DFT-PBEsol predicts that PbSiC₂ (P3m1) (using the SnSiC₂ cell parameters) has an electron effective mass m* of 0.43 m_0.
WC gives Al₃InZn₂O₈ (R3̄m) an electron effective mass m* of 0.29 m_0.
DFT-PBE gives NbScO₄ (Cmmm) an electron effective mass m* of 0.86 m_0.
DFT-PBE predicts that rock-salt LiCl (Fm3̄m) (+4.5% isotropic strain within the (110) plane) has an electron effective mass m* of 0.47 m_0.